Relaxed structures from a DFT study of one Cd atom on free-standing monolayer InSe with one Se vacancy in the upper face

They can include metastable forms and reference structures, such as a clean host or a free molecule. Learned potentials proposed many of the starting structures, and made any amorphous part.

A slab (CdIn32Se31), relaxed in r2SCAN+rVV10:
64
Lattice="16.0297 0 0 -8.0149 13.8821 0 0 0 19" pbc="T T F"
Se -0.004 0.241 6.572
Se 4.015 0.035 6.911
Se 12.009 0.035 6.907
Se -3.957 6.928 6.903
Se 3.952 6.926 6.901
Se -5.939 10.385 6.883
Se -1.971 10.423 6.921
Se 1.965 10.423 6.919
Se 5.931 10.384 6.878
Se 8.012 0.034 6.983
Se 5.994 3.501 6.983
Se 10.03 3.501 6.981
Se -2.024 3.554 6.958
Se 2.02 3.554 6.961
Se 8.013 6.929 6.998
Se -0.002 6.988 6.963
Cd 8.009 11.834 7.809
In 1.931 1.165 8.07
In 14.091 1.166 8.071
In -3.999 11.578 8.147
In 3.995 11.578 8.145
In 5.989 1.181 8.238
In 10.037 1.18 8.235
In -0.003 4.681 8.22
In -2.017 8.129 8.225
In 2.014 8.129 8.223
In 5.95 8.095 8.186
In 10.074 8.095 8.188
In -0.002 11.582 8.227
In 8.013 4.622 8.26
In 4.009 4.68 8.264
In 12.018 4.678 8.263
In 8.008 9.863 9.849
In 8.017 12.563 10.836
In 1.846 1.162 10.905
In 14.187 1.159 10.904
In -4.011 11.597 10.922
In 4.008 11.597 10.919
In 5.966 1.182 11.024
In 10.062 1.181 11.021
In 8.014 4.613 11.041
In -0.002 4.685 10.998
In 5.86 7.995 11.022
In 10.166 8 11.022
In -2.01 8.132 11.024
In 2.006 8.133 11.022
In -0.001 11.586 11.012
In 3.988 4.644 11.059
In 12.04 4.642 11.057
Se 6.142 10.538 12.034
Se 9.888 10.537 12.039
Se 3.872 0.033 12.208
Se 12.157 0.033 12.205
Se 8.014 6.969 12.234
Se 8.015 0.032 12.27
Se -1.95 3.412 12.255
Se 1.948 3.414 12.257
Se 5.993 3.481 12.327
Se 10.035 3.481 12.325
Se -0.001 6.981 12.298
Se -2.035 10.46 12.28
Se 2.033 10.46 12.278
Se -3.912 6.922 12.426
Se 3.908 6.925 12.428

A slab (CdIn32Se31), relaxed in r2SCAN+rVV10:
64
Lattice="16.0297 0 0 -8.0149 13.8821 0 0 0 19" pbc="T T F"
Se 11.902 0.004 6.635
Se -2.021 3.637 6.648
Se 7.949 0.015 6.774
Se 1.996 3.54 6.792
Se 10.006 3.525 6.821
Se 4.023 6.968 6.833
Se -4.004 7.054 6.769
Se 5.978 10.436 6.762
Se -5.957 10.481 6.81
Se -4.016 13.875 6.836
Se 5.984 3.498 6.858
Se 0.021 6.964 6.864
Se 8.019 7.016 6.853
Se -2.003 10.459 6.888
Se 2.031 10.451 6.858
Se 15.862 0.112 7.547
In 9.971 1.158 8.021
In 12.039 4.737 8.022
In 6 1.171 8.109
In -0.049 4.615 8.091
In 3.982 4.673 8.127
In 8.004 4.68 8.09
In -1.992 8.124 8.112
In 2.026 8.133 8.113
In 5.994 8.163 8.114
In 10.047 8.168 8.096
In 0.024 11.618 8.111
In 4.041 11.684 8.071
In 2.137 1.298 8.153
In 13.458 1.524 8.199
In 7.999 11.386 8.157
In -4.004 11.604 8.186
Cd -0.043 0.081 10.428
In 10.013 1.187 10.813
In 12.031 4.703 10.815
In 6.094 1.168 10.902
In -0.012 4.556 10.898
In 3.989 4.646 10.922
In 8.002 4.684 10.865
In -1.948 8.079 10.895
In 2.06 8.122 10.887
In 10.092 8.099 10.889
In 6.033 8.189 10.909
In 0.093 11.607 10.893
In 4.122 11.696 10.878
In 2.424 1.134 10.965
In 13.764 1.391 11.01
In 8.312 11.314 10.965
In -3.903 11.553 10.99
Se 10.027 3.516 12.072
Se 0.072 6.911 12.13
Se 8.043 6.996 12.145
Se 2.124 10.453 12.121
Se 8.066 0.029 12.183
Se 2.006 3.421 12.225
Se 6.023 3.496 12.156
Se -3.966 6.966 12.18
Se 4.053 6.971 12.183
Se -1.865 10.386 12.182
Se 6.107 10.516 12.207
Se 11.886 0.05 12.265
Se -2.08 3.671 12.286
Se -5.803 10.307 12.365
Se -3.783 13.829 12.361

A slab (CdIn32Se31), relaxed in r2SCAN+rVV10:
64
Lattice="16.0297 0 0 -8.0149 13.8821 0 0 0 19" pbc="T T F"
Se -7.78 13.79 6.57
Se 2.068 3.49 6.91
Se -1.961 3.576 6.884
Se -3.966 7.023 6.903
Se 0.056 6.995 6.921
Se 2.024 10.403 6.921
Se 6.064 10.412 6.912
Se -0.012 13.871 6.902
Se 3.976 13.859 6.882
Se 4.118 0.001 6.962
Se 6.058 3.471 6.984
Se 10.036 3.504 6.999
Se 4.065 6.951 6.985
Se 8.076 6.966 6.985
Se -5.919 10.381 6.963
Se -1.935 10.416 6.964
Cd 14.288 1.049 7.82
In 2.004 1.12 8.068
In 0.041 4.66 8.147
In 4.038 11.584 8.147
In 8.085 11.652 8.071
In 10.014 1.134 8.186
In 4.045 4.626 8.239
In 12.076 4.708 8.187
In -1.955 8.1 8.224
In 2.044 8.119 8.228
In 6.069 8.131 8.24
In -3.933 11.569 8.222
In 0.061 11.591 8.224
In 6.086 1.162 8.265
In 8.038 4.658 8.262
In 10.09 8.097 8.266
In 12.573 2.042 9.846
In 14.911 0.689 10.837
In 1.956 1.045 10.903
In 0.053 4.64 10.921
In 4.062 11.585 10.921
In 8.126 11.735 10.906
In 9.886 1.106 11.022
In 4.035 4.605 11.025
In 8.031 4.662 11.043
In 12.037 4.837 11.023
In -1.947 8.105 11.024
In 2.047 8.118 11.013
In 6.083 8.151 11.026
In -3.929 11.568 11
In 0.061 11.584 11.024
In 6.045 1.161 11.06
In 10.07 8.135 11.06
Se 12.229 0.079 12.036
Se 14.099 3.321 12.033
Se 1.992 3.363 12.207
Se 10.072 3.484 12.236
Se 6.137 10.541 12.207
Se 3.959 0.01 12.257
Se 6.04 3.478 12.329
Se 0.055 6.919 12.28
Se 4.063 6.953 12.273
Se 8.062 6.979 12.328
Se -1.94 10.42 12.299
Se 2.09 10.443 12.28
Se -6.005 10.517 12.258
Se -3.945 7.063 12.43
Se -0.034 13.834 12.429
